Computed values

1. NbZr₂HfO₈ (Pmm2), +2.4% isotropic strain within the (001) plane: GGA-PBE energy difference ΔE with respect to the unstrained lattice 20.87 meV atom⁻¹, average in-plane normal stress (+ tensile, − compressive) 12.27 GPa